Computed values

According to HSE06+D3, CaN2Cl2 (C2/m) (+0.8% biaxial strain in the (001) plane) has a calculated E_g^dir of 7.309 eV, a strain energy E_s of 0.199 meV atom⁻¹ and an average in-plane stress (tensile positive) of 0.295 GPa.

At the EAM (force field) level, Ta8Al (I4/mmm) (+0.5% biaxial strain in the (001) plane) (remark: without LO-TO splitting) shows a highest-frequency Γ mode without LO–TO splitting of 243 cm-1.